{"formula": "orthorhombic Ga1 In1 Se2", "sg": "Pmm2, #25", "case": "2D slab, number of layers: 1", "xc": "rVV10", "CBM depth below vacuum [eV]": 4.61}
{"formula": "tetragonal Cs3 F1 H2", "sg": "I4/mmm, #139", "case": "(100) surface, 10.8 Å thin film", "xc": "HSE", "CBM depth below vacuum [eV]": 0.81}
{"formula": "PaCl4", "sg": "I41/amd", "case": "(001) surface, 11.2 Å film", "xc": "r²SCAN", "CBM depth below vacuum [eV]": 4.77}
{"formula": "rhombohedral As2 In5 N3", "sg": "R-3m, #166", "case": "(11-20) surface, 3.5 Å thin film", "xc": "r²SCAN", "CBM depth below vacuum [eV]": 4.50}
{"formula": "monoclinic stannous chloride (SnCl2)", "sg": "C2/m, #12", "case": "2D slab, number of layers: 1", "xc": "HSE", "CBM depth below vacuum [eV]": 3.76}
{"formula": "rhombohedral rubidium calcium chloride (RbCaCl3)", "sg": "R3c, #161", "case": "(11-20) surface, 3.8 Å thin film", "xc": "GGA-PBEsol", "CBM depth below vacuum [eV]": 2.12}
{"formula": "hexagonal Ca3 In1 N3", "sg": "P63/m, #176", "case": "(0001) surface, 10.0 Å thin film", "xc": "HSE", "CBM depth below vacuum [eV]": 2.78}
{"formula": "rhombohedral F6 Ni1 Pd1", "sg": "R-3, #148", "case": "(11-20) surface, 4.9 Å thin film", "xc": "GGA-PBEsol", "CBM depth below vacuum [eV]": 7.89}
{"formula": "rhombohedral Au3 Rb1 Si1", "sg": "R3m, #160", "case": "(11-20) surface, 10.2 Å thin film", "xc": "TASK", "CBM depth below vacuum [eV]": 3.16}
{"formula": "tetragonal Br2 H1 K1", "sg": "I4/mcm, #140", "case": "(100) surface, 3.6 Å thin film", "xc": "HSE", "CBM depth below vacuum [eV]": 1.74}
{"formula": "monoclinic strontium monofluorophosphate (SrPO3F)", "sg": "P21/c, #14", "case": "(001) surface, 3.4 Å thin film", "xc": "GGA-PBEsol", "CBM depth below vacuum [eV]": 1.79}
{"formula": "MgCd3S2Se2", "sg": "R3m", "case": "(11-20) surface, 8.4 Å film", "xc": "HSE", "CBM depth below vacuum [eV]": 3.81}
{"formula": "Bi2Sb2S3Te3", "case": "neutral S vacancy (next to 1 Bi and 2 Sb) in a sheet, 20-atom cell", "xc": "GGA-PBEsol", "remark": "doubtful", "CBM depth below vacuum [eV]": 4.44}
{"formula": "tetragonal Al2 S1 Si1", "sg": "I-42d, #122", "case": "(110) surface, 11.7 Å thin film", "xc": "HISS", "CBM depth below vacuum [eV]": 4.27}
{"formula": "Cu2AlBSe4", "sg": "I-4", "case": "(100) surface, 8.1 Å film", "xc": "HSE", "remark": "doubtful: the cells may differ in a second way, such as a distortion that only some of them made, so their differences needn't come from the stated change", "CBM depth below vacuum [eV]": 3.84}
{"formula": "monoclinic Mg1 Se2 Te1 Zn2", "sg": "Cm, #8", "case": "(010) surface, 4.2 Å thin film", "xc": "HSE", "CBM depth below vacuum [eV]": 2.87}